| compound | case | theory | remark | result |
|---|---|---|---|---|
| amorphous In-Ga-Zn oxide (In:Ga:Zn = 4:1:1) | In atom (bonded to 6 O; 2.76 Å from the defect) at interstitial H (charge -1; as H on metal; nearest metals Ga at 1.6 Å, In at 2.8 Å, In at 3.1 Å, In at 3.3 Å and Ga at 3.3 Å) | DFT (r2SCAN) | such values missed their lab check, which had only other elements; a learned potential made the glass; usually not the lowest form at this charge | ¹¹⁵In nuclear quadrupole coupling constant (C_Q) 169 MHz; asymmetry parameter η of the electric field gradient tensor 0.53 |
| amorphous indium gallium zinc oxide with an atomic ratio of In:Ga:Zn = 10:1:1 | In atom (bonded to 5 O at 2.02 to 2.36 Å), defect-free, quenched sample 7 | LAK on r²SCAN geometries | such values missed their lab check, which had only other elements; a learned potential made the glass | ¹¹⁵In nuclear quadrupole coupling constant (C_Q) 307 MHz |
| In-Ga-O in the amorphous phase (In:Ga at. ratio 1:5) | In atom (bonded to 6 O at 2.11 to 2.35 Å), defect-free, quenched sample 8 | r²SCAN with semicore states | such values missed their lab check, which had only other elements; a learned potential made the glass | ¹¹⁵In nuclear quadrupole coupling constant (C_Q) 186 MHz |
| In-Zn-O in the amorphous phase (In:Zn at. ratio 1:3) | In atom (bonded to 6 O; 3.94 Å from the defect) at an O vacancy (charge +2; the missing O was bonded to 1 In and 4 Zn; nearest metals Zn at 2.0 Å, Zn at 2.1 Å, Zn at 2.3 Å, In at 2.4 Å and Zn at 3.0 Å) | HSE06 on r²SCAN geometries | such values missed their lab check, which had only other elements; a learned potential made the glass; includes a lasting rearrangement of the glass | ¹¹⁵In nuclear quadrupole coupling constant (C_Q) 106 MHz |
| amorphous In-Zn oxide (In:Zn = 5:1) | In atom (bonded to 6 O; 3.28 Å from the defect) at interstitial H (charge +1; as a hydroxyl; nearest metals Zn at 2.3 Å, Zn at 2.3 Å, In at 2.5 Å, In at 2.6 Å and In at 2.7 Å) | LAK on r²SCAN geometries | such values missed their lab check, which had only other elements; a learned potential made the glass | ¹¹⁵In nuclear quadrupole coupling constant (C_Q) -147 MHz |
| amorphous indium gallium zinc oxide with an atomic ratio of In:Ga:Zn = 3:2:1 | In atom (bonded to 5 O; 3.61 Å from the defect) at an O vacancy holding one H (charge -1; as H on metal; the missing O was bonded to 1 In and 2 Ga; nearest metals Ga at 1.8 Å, In at 2.4 Å, Ga at 2.8 Å, In at 3.4 Å and Ga at 3.5 Å) | LAK on r²SCAN geometries | such values missed their lab check, which had only other elements; a learned potential made the glass; it may ionize in a larger cell; metals trap two of the electrons, and in HSE06 such forms are almost never as stable as charge +1 | ¹¹⁵In nuclear quadrupole coupling constant (C_Q) 188 MHz |
| amorphous indium gallium zinc oxide with an atomic ratio of In:Ga:Zn = 1:3:6 | In atom (bonded to 5 O; 3.26 Å from the defect) at an O vacancy (charge +2; the missing O was bonded to 2 Ga and 1 Zn; nearest metals Ga at 1.8 Å, Zn at 1.9 Å, Ga at 2.7 Å, In at 3.1 Å and Zn at 3.1 Å) | LAK on r²SCAN geometries | such values missed their lab check, which had only other elements; a learned potential made the glass | ¹¹⁵In nuclear quadrupole coupling constant (C_Q) -168 MHz |
| In-Zn-O in the amorphous phase (In:Zn at. ratio 1:2) | In atom (bonded to 6 O at 2.06 to 2.42 Å), defect-free, quenched sample 7 | LAK on r²SCAN geometries | such values missed their lab check, which had only other elements; a learned potential made the glass | ¹¹⁵In nuclear quadrupole coupling constant (C_Q) -210 MHz |
| amorphous In-Ga-Zn oxide (In:Ga:Zn = 2:3:1) | In atom (bonded to 5 O at 2.07 to 2.33 Å), defect-free, quenched sample 4 | LAK on r²SCAN geometries | such values missed their lab check, which had only other elements; a learned potential made the glass | ¹¹⁵In nuclear quadrupole coupling constant (C_Q) 207 MHz |
| In-Zn-O in the amorphous phase (In:Zn at. ratio 2:1) | In atom (bonded to 6 O; 3.50 Å from the defect) at an O vacancy holding one H (charge -1; as H on metal; the missing O was bonded to 3 In; nearest metals In at 1.7 Å, In at 2.3 Å, In at 2.5 Å, In at 3.0 Å and In at 3.0 Å) | HSE06 on r²SCAN geometries | such values missed their lab check, which had only other elements; a learned potential made the glass; the structure isn't a minimum in HSE06; it may ionize in a larger cell; metals trap two of the electrons, and in HSE06 such forms are almost never as stable as charge +1; the sign means little, as η is near 1 | ¹¹⁵In nuclear quadrupole coupling constant (C_Q) -251 MHz |
| amorphous indium gallium zinc oxide with an atomic ratio of In:Ga:Zn = 5:1:3 | In atom (bonded to 6 O at 2.02 to 2.55 Å), defect-free, quenched sample 5 | LAK on r²SCAN geometries | such values missed their lab check, which had only other elements; a learned potential made the glass | ¹¹⁵In nuclear quadrupole coupling constant (C_Q) -198 MHz |
| In-Ga-O in the amorphous phase (In:Ga at. ratio 3:1) | In atom (bonded to 5 O; 3.76 Å from the defect) at interstitial H (charge -1; as H on metal; nearest metals In at 1.8 Å, In at 2.1 Å, In at 2.3 Å, In at 2.8 Å and In at 3.5 Å) | LAK on r²SCAN geometries | such values missed their lab check, which had only other elements; a learned potential made the glass; usually not the lowest form at this charge | ¹¹⁵In nuclear quadrupole coupling constant (C_Q) 205 MHz |
| amorphous In2O3 | In atom (bonded to 6 O; 2.51 Å from the defect) at interstitial H (charge -1; as a hydroxyl; nearest metals In at 2.5 Å, In at 2.6 Å, In at 2.6 Å, In at 2.7 Å and In at 3.0 Å) | LAK on r²SCAN geometries | such values missed their lab check, which had only other elements; a learned potential made the glass; it may ionize in a larger cell; metals trap two of the electrons, and in HSE06 such forms are almost never as stable as charge +1; includes a lasting rearrangement of the glass | ¹¹⁵In nuclear quadrupole coupling constant (C_Q) 179 MHz |
| In-Ga-O in the amorphous phase (In:Ga at. ratio 1:2) | In atom (bonded to 6 O; 3.57 Å from the defect) at interstitial H (charge -1; as H on metal; nearest metals Ga at 1.6 Å, In at 1.9 Å, Ga at 2.9 Å, Ga at 3.3 Å and In at 3.6 Å) | HSE06 on r²SCAN geometries | such values missed their lab check, which had only other elements; a learned potential made the glass; usually not the lowest form at this charge | ¹¹⁵In nuclear quadrupole coupling constant (C_Q) -189 MHz |
| InGaZnO<sub>4</sub> (amorphous) | In atom (with a share of the trapped electrons; neighbours O at 2.16, 2.17, 2.22, 2.26 and 2.30 Å; nearest metal In at 3.03 Å; 1.9 Å from the defect) at an O vacancy with one H 2.4 Å away (charge -1; as H on metal; the missing O was bonded to 3 In and 1 Ga; the metals nearest to the vacant site are Ga at 1.4 Å, In at 1.9 Å, In at 2.1 Å, In at 2.5 Å and Ga at 3.4 Å) | LAK on r²SCAN geometries | such values missed their lab check, which had only other elements; a learned potential made the glass; it may ionize in a larger cell; metals trap two of the electrons, and in HSE06 such forms are almost never as stable as charge +1; the sign means little, as η is near 1 | ¹¹⁵In nuclear quadrupole coupling constant (C_Q) -86 MHz; asymmetry parameter η of the electric field gradient tensor 0.90 |
| amorphous indium gallium zinc oxide with an atomic ratio of In:Ga:Zn = 2:1:3 | In atom (bonded to 5 O at 2.09 to 2.32 Å), defect-free, quenched sample 3 | r²SCAN with semicore states | such values missed their lab check, which had only other elements; a learned potential made the glass | ¹¹⁵In nuclear quadrupole coupling constant (C_Q) -184 MHz |